{"compound": "BeZnTe2", "space_group": "Pm", "system": "Pm order with 50% unlike pairs", "method": "MACE-MPA-0 (machine-learned potential)", "V/N [Å^3/atom]": 26.4}
{"compound": "V2U", "space_group": "Fd-3m", "system": "+1.5% axial strain in the [001] direction", "method": "PBEsol+SOC", "V/N [Å^3/atom]": 15.7}
{"compound": "PbEr3B", "space_group": "Pm-3m", "method": "PBEsol", "V/N [Å^3/atom]": 24.4}
{"compound": "MgIrRuMnC", "space_group": "Pmmm", "method": "OFR2", "remark": "not the ground state", "V/N [Å^3/atom]": 12.9}
{"compound": "MnRe2O8", "space_group": "P-3m1", "method": "rVV10", "remark": "not the ground state", "V/N [Å^3/atom]": 16.2}
{"compound": "Pt7Ti", "space_group": "I4/mmm", "method": "GFN1-xTB (tight binding)", "V/N [Å^3/atom]": 16.8}
{"compound": "Ag2Au5Mg", "space_group": "I4/mmm", "system": "biaxially strained by +0.75% in the (100) plane", "method": "PBEsol", "V/N [Å^3/atom]": 16.9}
{"compound": "Cr4UC4", "space_group": "I4/m", "method": "PBEsol", "V/N [Å^3/atom]": 10.2}